{"compound": "the reaction Co(tmeda)Cl2* → Co(CH3N(CH3)CH2CHN(CH3)CH3)Cl2* + H* on Si-terminated CoSi2(111) precovered with 16.1 Si per nm²", "system": "1.49 nm² cell, tmeda: tetramethylethylenediamine", "method": "rev-vdW-DF2", "remark": "this method missed its lab check on clean surfaces' barriers; only an estimate, as no saddle converged; a reactant or product has no intact minimum", "energy of the transition state relative to the gas-phase reactant [eV]": -0.95}